DFT results

corundum (Al₂O₃), Hᵢ-Zn_Al pair, overall spin moment 0 μB when the defect charge is 0, 1 μB when it is -1, metastable arrangement when it is -1; r²SCAN (remark: one charge is never the lowest (negative U); this method missed its lab check); transition level above valence band (0/-1) 5.95 eV; transition level below conduction band (0/-1) 1.20 eV
α-cristobalite SiO₂(101) with a single-silanol surface concentration of 4.9 × 10¹⁴ cm⁻², reaction O-H* + SiH2Me2 → O-SiHMe2* + H2 (first ligand exchange), calculated in a cell of 1.63 square nanometers; r2SCAN+rVV10; zero-point correction to the activation barrier (from the adsorbed state) -0.08 eV; zero-point correction to the transition-state energy (relative to the separated reactants) -0.06 eV; zero-point correction to the adsorption energy before reaction 0.02 eV; zero-point correction to the reaction energy (from the separated reactants to the separated products) -0.18 eV
interstitial H near the SiO₂/Si₀.₅Ge₀.₅(001) interface, with the Si₀.₅Ge₀.₅ strained to Si, distance to interface 2 = 0.9 Å, in a-SiO₂, CN(O) = 1 at q = +1, CN(Si) = 1 at q = -1; HSE06 (remark: one site in one model; its rebonding leaves an atom further out short of a bond; this method missed its lab check); transition level above valence band of amorphous SiO2 (0/-1) 5.01 eV; transition level below conduction band of amorphous SiO2 (0/-1) 2.46 eV
wurtzite GaN, Beᵢ-Mn_Ga pair, charge +1, spin 5/2, about Cs symmetry, nucleus: Mn with 4 N at 1.97 to 2.18 Å and 1 Be at 2.28 Å, part of the defect and with the most spin; PBEsol on HSE06 geometries (remark: transition-metal guests' couplings missed their lab check; the orbital term is left out, and may be large); isotropic ⁵⁵Mn hyperfine coupling a -26.8 MHz; axial ⁵⁵Mn hyperfine coupling b (A∥ = a + 2b) -0.72 MHz
Au adatom on Ru(101̄0); transition-state theory on PBEsol (remark: the same calculation in r2SCAN+rVV10 missed its lab check on barriers); rate per path of hopping in the second easiest direction (25 °C) 6.7 s⁻¹; rate per path of hopping in the second easiest direction (100 °C) 1300 s⁻¹; rate per path of hopping in the second easiest direction (250 °C) 520000 s⁻¹; rate per path of hopping in the second easiest direction (400 °C) 1.4e+07 s⁻¹
hydroxylated monoclinic-phase ZrO₂(1̄11) at 4.5 bridging OH per nm², reaction O-H* + AlCl3 → O-AlCl2* + HCl (first ligand exchange), calculated in a cell of 1.33 square nanometers; rev-vdW-DF2//r2SCAN+rVV10 (remark: r2SCAN+rVV10 missed its lab check on barriers; no saddle was found); activation barrier (from the adsorbed state) 1.41 eV
zinc-blende SiGe (F-43m), P on Ge's site next to interstitial F, an ordered alloy, charge 0, C3v symmetry, local vibrational mode: the 3rd highest of 5, mostly of atoms other than the defect's F and P, 2-fold degenerate; r²SCAN; harmonic wavenumber 421 cm-1; harmonic wavenumber (64-site cell, one k-point) 424 cm-1
reaction MoO2(acac)2* + H* → MoO2(acac)* + Hacac* on Mo(321), Hacac: acetylacetone (enol), acac: acetylacetonate; r2SCAN+rVV10//rev-vdW-DF2 (remark: the same calculation in rev-vdW-DF2 missed its lab check; a lower path, on which other bonds change too, may exist; the barrier may be far too high, as the path may not begin at the reactant's lowest pose; only an estimate, as no saddle converged); activation barrier from the separately adsorbed reactants 2.24 eV
hydroxylated monoclinic HfO₂(1̄11) with terminal and bridging OH densities of 2.3 and 2.3 nm⁻² respectively, band of the Hf-O stretch of OH bonded to two Hf (one mode per cell) at the reacting site after the step O-MoF5* + H2O → O-MoF4(OH)* + HF (earlier: MoF6 binds at O-H and loses F as HF), cell covering 1.3 square nanometres; rev-vdW-DF2 (remark: not checked against measurements; other bonds also changed, which the equation doesn't show; the product may have lower forms; less sure, as it couples to atoms that were held); infrared intensity (per cell, field normal to the surface) 0.2 km/mol
step Zr(C₂H₅)I₃* + H* -> ZrI₃* + C₂H₆* over Al-terminated D0₂₃ ZrAl₃(110); harmonic transition-state theory on RPBE//rev-vdW-DF2; log10 of the forward rate constant in s⁻¹ (200 °C, per site at unit coverages) 7.2; log10 of the forward rate constant in s⁻¹ (300 °C, per site at unit coverages) 8.3; log10 of the forward rate constant in s⁻¹ (400 °C, per site at unit coverages) 9.1; log10 of the backward rate constant in s⁻¹ (300 °C, per site at unit coverages) 2.2
an O vacancy near the interface of nitrided SiO2 on the polar faces of 4H-SiC, 0.4 Å into the amorphous SiO2 from interface 1, the Si face, (0001), of 4H-SiC against nitrided SiO2, total charge 0, reaction: Si-Si + HF → Si-F + H-Si; r²SCAN (remark: one path at one site in one model; may include a change elsewhere in the stack; not checked against measurements); forward barrier 0.99 eV; reverse barrier 2.45 eV; reaction energy (final less initial state) -1.46 eV
amorphous InGaZnO4, O atom (bonded to 2 In and 1 Ga; 3.51 Å from the defect) at an O vacancy with one H 2.1 Å away (charge -1; as H on metal; the missing O was bonded to 1 Ga and 2 Zn; the metals nearest to the vacant site are Zn at 1.4 Å, Ga at 1.6 Å, Zn at 2.8 Å, Zn at 3.4 Å and Zn at 3.6 Å); r²SCAN (remark: such values missed their lab check; a learned potential made the glass; metals trap two of the electrons, and in HSE06 such forms are almost never as stable as charge +1); quadrupole coupling C_Q of ¹⁷O 5.39 MHz; field-gradient asymmetry η 0.22
Si–F bond scission by OH⁻(aq) in the Si(SiH₃)₃–F cluster representing a halogen-etched Si surface, 6 extra explicit H2O, [etchant] = 1 M, associative pathway; PBE0-D3(BJ)/SMD//B3LYP-D4 (remark: this method missed its lab check); Gibbs energy barrier at 25 °C (largest rise from the reactants or any minimum reached first) 15.6 kJ/mol; log10 of the Eyring rate per bond in s⁻¹ (25 °C, 1 mol/L of etchant) 10.1
the reaction Si3H8* → SiH3SiHSiH3* + H* on Si-terminated tetragonal WSi2(112) precovered with 4.0 N(CH3)2 per nm², 1.24 nm² cell; RPBE//rev-vdW-DF2; reverse activation barrier from the separately adsorbed products 1.44 eV; energy of the transition state relative to the gas-phase reactant 2.57 eV
4H-SiC (P63mc), B on C's site next to vanadium (V, which isn't a vacancy) on Si's site, 4H polytype, charge -1, spin 1/2, on the quasi-cubic site of C and the quasi-cubic site of Si, about Cs symmetry, nucleus: Si with 4 C at 1.85 to 1.89 Å, 3.1 Å from the atom with the most spin, mean of 2 alike; PBEsol on HSE06 geometries (remark: a mean over unlike nuclei or directions; sensitive to the k-mesh); net spin on the atom (in its Voronoi cell) 0.012 electrons
tetragonal O₃SrTi (I4/mcm), Va_Sr, total spin moment of 1 μB in the -1 charge state and 0 μB in the -2 charge state; HISS (remark: one charge is never the lowest (negative U); depends on the cell's size; may include a distortion of the host itself); mass-weighted displacement ΔQ between the charge states (-1/-2) 3.98 amu^½ Å; largest displacement of an atom between the charge states (-1/-2) 0.25 Å